When the (10-11) surface of lithium niobate (LiNbO3) (R3c, #161) (LiNbO3-type structure, 16.9 Å slab, stepped surface, 5.50 × 9.11 Å cell at 94°, one of the two faces, O atom 0.45 Å below the topmost atom) is calculated with r2SCAN meta-GGA (remark: may depend on the slab's thickness; the slab may have begun to change phase, so it may depend on the thickness), the Bader effective charge Q is -1.13 e and the minimum O-Nb distance is 1.772 Å. When the (111) surface of niobium carbide (NbC) (Fm-3m, #225) (15.5 Å thick slab, stepped cut, 6.34 × 6.34 Å surface cell, γ = 60°, Nb atom 1.83 Å below the topmost atom on one of the two faces) is calculated with r2SCAN meta-GGA (remark: r2SCAN probably overstates the clean faces' magnetism; may depend on the slab's thickness), the Bader effective charge Q is 1.51 e and the minimum Nb-C distance is 2.073 Å. We ran r2SCAN meta-GGA on the (10-10) surface of tantalum nitride (TaN) (P-62m, #189) (ε-phase structure, 18.0 Å slab, with a stepped cut in a cell of 2.91 × 10.40 Å, on one of the slab's two faces, for the outermost Ta atom) (remark: r2SCAN probably overstates the clean faces' magnetism; may depend on the slab's thickness) and found that its Bader effective charge Q is 1.65 e and its minimum Ta-N distance is 2.088 Å. We ran r2SCAN meta-GGA on CuZn(111) surface (Pm-3m, #221) (16.9 Å thick slab, stepped cut, 4.13 × 7.15 Å surface cell, topmost Cu atom) (remark: may depend on the slab's thickness) and found that its Bader effective charge Q is -0.13 e and its minimum Cu-Zn distance is 2.383 Å. We ran r2SCAN meta-GGA on the (100) surface of palladium monosilicide (PdSi) (Pnma, #62) (MnP-type structure, axes b < a < c, 16.7 Å slab, a corrugated cut whose sides interlock by 0.03 Å, with Pd outermost on both sides, reconstructed in a cell of 6.13 × 6.91 Å, for the Si atom 0.52 Å below the outermost atom) and found that its Bader effective charge Q is 0.53 e and its nearest-neighbour Si-Si distance is 2.437 Å. We ran r2SCAN meta-GGA on the (01-12) surface of aluminum nitride (AlN) (P63mc, #186) (Al atom lying 0.08 Å under the outermost atom on one side of a 18.3 Å wurtzite slab, cut with steps in a 6.21 Å × 7.96 Å cell of angle 67°) (remark: may depend on the slab's thickness) and found that its Bader effective charge Q is 2.34 e and its minimum Al-N distance is 1.769 Å. We ran r2SCAN meta-GGA on the (10-11) surface of LiTaO3 (R3c) (LiNbO3-type structure, 16.9 Å slab, with a stepped cut in a cell of 5.47 × 9.09 Å at 86°, on one of the slab's two faces, for the Li atom 0.61 Å below the outermost atom) (remark: may depend on the slab's thickness; the slab may have begun to change phase, so it may depend on the thickness) and found that its Bader effective charge Q is 0.90 e and its minimum Li-O distance is 1.869 Å. We ran r2SCAN meta-GGA on the (10-10) surface of ZrB2 (P6/mmm) (AlB2-type structure, 16.5 Å slab, with a stepped cut in a cell of 3.17 × 7.10 Å, for the B atom 2.45 Å below the outermost atom) (remark: r2SCAN probably overstates the clean faces' magnetism) and found that its Bader effective charge Q is -1.27 e, its nearest-neighbour B-B distance is 1.811 Å and its magnetic moment on the atom is 0.00 Bohr magnetons. When the (101) surface of zirconium trialuminide (ZrAl3) (I4/mmm, #139) (D023 structure, 15.6 Å slab, with a stepped cut in a cell of 8.00 × 9.06 Å at 77°, on one of the slab's two faces, for the Al atom 1.06 Å below the outermost atom) is calculated with r2SCAN meta-GGA, the Bader effective charge Q is -0.35 e and the nearest-neighbour Al-Al distance is 2.594 Å. When the (111) surface of ZrN (Fm-3m) (15.9 Å slab, with a stepped cut in a cell of 6.49 × 6.49 Å at 60°, on one of the slab's two faces, for the Zr atom 1.08 Å below the outermost atom) is calculated with r2SCAN meta-GGA (remark: r2SCAN probably overstates the clean faces' magnetism), the Bader effective charge Q is 1.73 e, the minimum Zr-N distance is 2.075 Å and the magnetic moment on the atom is 0.00 Bohr magnetons. When the (101) surface of zirconia (ZrO2) (P42/nmc, #137) (tetragonal structure, 17.8 Å slab, cut between atomic planes 1.17 Å apart, with O outermost on both sides, reconstructed in a cell of 3.60 × 12.70 Å, for the O atom 0.30 Å below the outermost atom) is calculated with r2SCAN meta-GGA, the Bader effective charge Q is -1.35 e and the minimum O-Zr distance is 2.115 Å.